Calculated properties

Crystal; Symmetry; System; Functional; Result
TeOSe; No. 11; -; HSE06+D3(BJ); "computed largest eigenvalue gap in the neighborhood of the Fermi level 1.931 eV; computed HOMO-LUMO gap 1.931 eV"
ScNi2AsO6; No. 146; neutral nickel vacancy (VNi) (site 2 of 2), 40-atom supercell; hybrid DFT (HSE06); "computed largest eigenvalue gap in the neighborhood of the Fermi level 1.124 eV; computed HOMO-LUMO gap 0.803 eV; total spin moment m_s of the cell 0.000 Bohr magnetons; maximum local spin moment 1.712 Bohr magnetons"